harmonic transition-state theory on rev-vdW-DF2 run on reaction AlH2(acac)* → AlH2* + acac* on Al/Cu-terminated η2-CuAl(001) (axes b < c < a), acac: acetylacetonate (remark: this method missed its lab check on barriers; no saddle was found on the path) finished: log10(k_f/s⁻¹) at 200 °C = 1.2, log10(k_f/s⁻¹) at 300 °C = 3.9, log10(k_f/s⁻¹) at 400 °C = 5.8, base-10 logarithm of the per-site reverse rate constant in s⁻¹ at 300 °C and unit coverages = 9.7, log10 of the reactive sticking probability at 300 °C = 0.0
a mean-field microkinetic model on rev-vdW-DF2 (worse than guessing on published processes) run on thermal ALD of Ni2Al3 on Al-terminated Ni2Al3(10-11) from NiCp2, then Al(CH3CH(CH2)CH3)3, doses: 10 Pa for 2 s then 100 Pa for 10 s, with 5 s purges (remark: this model missed its lab check; the model has no sink for the precursor's carbon, so any that stays limits growth; the cycles deposit an excess of the co-reactant's metal, with solid Al4C3 favoured; the co-reactant alone keeps depositing its own metal) finished: net growth per cycle of aluminum at a deposition temperature of 100 °C = 1.7 atoms/nm², net growth per cycle of nickel at a deposition temperature of 100 °C = 0.00 atoms/nm²
LAK on r2SCAN geometries run on amorphous Ga-Zn oxide (Ga:Zn = 1:5), Zn atom (bonded to 4 O; 2.69 Å from the defect) at an O vacancy holding one H (charge +1; as H on metal; the missing O was bonded to 5 Zn; nearest metals Zn at 1.9 Å, Zn at 2.3 Å, Zn at 2.3 Å, Zn at 2.4 Å and Zn at 2.7 Å) (remark: such values missed their lab check; a learned potential made the glass) finished: ⁶⁷Zn C_Q = 37.8 MHz
HISS run on an O vacancy with added H near the interface of SiO2 on the polar faces of GaN, 1.4 Å into the amorphous SiO2 from interface 2, the N face, (000-1), of GaN against SiO2 (remark: one site in one model; the passivant doesn't stay bonded at the defect; not checked against measurements) finished: H binding energy at fixed charge state q = +1 (free-atom reference, positive = bound) = 4.08 eV, BE w.r.t. free H atom (positive = bound, E_F at GaN CB edge) = 1.58 eV
LDA on r2SCAN+rVV10 geometries run on tetragonal P4mm PbZr0.5Ti0.5O3(001) slab between two Rh-terminated RhAl(001) contacts held at the same potential, 16 cation planes thick, ending in (Zr,Ti)O2 below and PbO above, ordered alloy, CsCl-type RhAl strained to fit the film, abrupt single-domain model, polarized toward the top interface (remark: the same calculation in HSE06 missed its lab check; the electrode is strained by up to 5.2%) finished: Φ_n (P pointing away from the interface) = 1.23 eV, electron Schottky barrier height with polarization pointing toward the interface = 0.79 eV, hole Schottky barrier height with polarization pointing away from the interface = 1.11 eV, hole Schottky barrier height with polarization pointing toward the interface = 1.55 eV
r2SCAN+rVV10 run on a free-standing (112) film of 8 cation layers cut from tetragonal (P42/nmc) ZrO2, indexed on a 3.6 × 3.6 × 5.2 Å cell, with 3 HCl taken up on each face per 37 Å² cell (remark: not checked against measurements; the bare film is only metastable; it may have no barrier to the lower form; only metastable) finished: ΔE_ads per HCl vs. the bare slab (exothermic if negative) = -1.781 eV
r2SCAN-D4//ωB97X-D3(BJ) run on gas-phase dissociative ionization e⁻ + Co(CO)(NO)(thf) → Co(CO)(thf) + NO⁺ + 2 e⁻, thf: tetrahydrofuran (remark: not checked against measurements) finished: thermodynamic threshold (T = 0 K) = 11.93 eV
PBEsol run on clean Al(111) surface, band of the skeletal bend at N bonded to two Al and two C (mixed with the symmetric Al-N stretch of N bonded to two Al and two C; one mode per cell) at the reacting site after the step SiMe3* → SiMe2* + Me* (earlier: SiMe3(NMe2) dissociates at its bond to NMe2), 1.1 nm² cell (remark: not checked against measurements; the product may have lower forms) finished: infrared intensity I_⊥ (per cell, field perpendicular to the surface plane) = 2.4 km/mol
LAK ΔSCF on r2SCAN geometries run on amorphous In-Ga-Zn-O (In:Ga:Zn = 10:1:1), O atom (neighbours In at 2.01 Å (which has 6 O), In at 2.10 Å (6 O), In at 2.11 Å (6 O)), defect-free, quenched sample 7 (remark: not checked against measurements; a learned potential made the glass) finished: O 1s core-level shift (CLS) from the mean O binding energy in the pristine film = -0.85 eV
RPBE//rev-vdW-DF2 run on the reaction CH3CH2I* → CH2CH2I* + H* on Ir(111) precovered with 1.9 (EtCp) per nm², 1.61 nm² cell (remark: further bonds break past the saddle) finished: activation barrier relative to the adsorbed reactant = 0.47 eV, reverse activation barrier from the separately adsorbed products = 0.40 eV
optB86b-vdW run on bilayer of GaSe-type Ga2SSe (Se-Ga-Ga-S from the bottom) on HfS2 in AbC AbbA stacking, sites lettered from the bottom, anions in capitals, strained to a common lattice (remark: not checked against measurements) finished: potential step (top vacuum minus bottom vacuum) = -196.7 mV, interlayer shear frequency ω_S in the rigid-layer model = 15.4 cm⁻¹, interlayer breathing frequency ω_LB in the rigid-layer model = 29.5 cm⁻¹
RPBE on r2SCAN geometries run on Au atom inserted into amorphous Ni55W45, relaxed from the largest voids, mean over sites (remark: not checked against measurements; a learned potential made the glass) finished: dissolution energy relative to bulk Au = 0.88 eV
ωB97M-V/SMD//B3LYP-D4 run on the aqueous cleavage of the Ge-O bond of Ge(OH)F2-OSiH3 (a cluster model of SiGe's oxide) by H3PO4, 3 further explicit waters, etchant at 1 mol/L, associative path (remark: this method missed its lab check) finished: E_el(INT3, adduct) − E_el(separated reactants) = -84.3 kJ mol⁻¹, E_el(TS4, H transfer) − E_el(separated reactants) = -68.7 kJ mol⁻¹, E(adduct INT4) − E(separated reactants) = -72.3 kJ mol⁻¹, TS5 electronic energy for the Ge–O scission step referenced to the reactants at infinite separation = -55.2 kJ mol⁻¹, electronic energy of the product complex relative to the isolated reactants = -70.9 kJ mol⁻¹
r2SCAN+rVV10 run on CdMg3Te4 (space group P-43m, no. 215), Ge dopant on a Cd site, an ordered alloy finished: Bader charge on Ge for defect charge state q = +2 = 0.54 e, Bader charge on Ge for defect charge state q = +1 = 0.50 e, Bader charge on Ge for defect charge state q = 0 = 0.51 e
r2SCAN on r2SCAN+rVV10 geometries run on amorphous-phase Nb2O5, reaction Nb-O + CH3OH → Nb-OCH3 + H-O of one molecule with one Nb-O bond, at one 2.05 Å bond picked as typical, with the attacked Nb bonded to 7 O, and the leaving O to 2 Nb at an angle of 110° to the bond (remark: not checked against measurements; a learned potential made the glass; other bonds change too; the search is unsure in glasses with a metal) finished: energy of the pre-reaction complex relative to the gas-phase molecule and the bare glass = -0.07 eV
r2SCAN-D4/SMD//B3LYP-D4 with no outer waters run on the aqueous conversion of [Ce(C5H8NO2)(H2O)7]²⁺ (tricapped trigonal prismatic, doublet, ligand bound by 1 amine N and 1 carboxyl O) to [Ce(C5H8NO2)(H2O)8]²⁺ (capped square antiprismatic, doublet, ligand bound by 1 carboxyl O), balanced by liquid water; ligand, in any protonation state: L-prolinate (remark: not checked against measurements; Ce's f orbital was held fixed, which can move it by several kJ/mol) finished: standard ΔG at 25 °C = 1.1 kJ mol⁻¹